Simulation summary

rev-vdW-DF2 run on Ge(111) with each topmost Ge atom capped by a single H, band of the Ge-H stretch of GeH bonded to three Ge (9 modes per cell), slab model with a cell area of 1.2 nm² (remark: not checked against measurements) finished: integrated IR absorption intensity per cell, polarised along the surface normal = 230 km/mol
DFT-r2SCAN run on In-Ga-Zn oxide (amorphous, 3:1:2 metal atomic ratio), In atom (bonded to 6 O; 3.92 Å from the defect) at an O vacancy (charge 0; the missing O was bonded to 2 In, 1 Ga and 1 Zn; nearest metals In at 1.5 Å, In at 1.7 Å, Ga at 2.3 Å, Zn at 2.9 Å and Ga at 3.4 Å) (remark: not checked against measurements; a learned potential made the glass; includes a lasting rearrangement of the glass; with the core hole its sign may differ) finished: initial-state In 1s core-level binding energy shift relative to the In average in the defect-free film = 0.20 eV, In 1s binding energy shift without final-state effects, relative to the same atom in the absence of the defect = 0.20 eV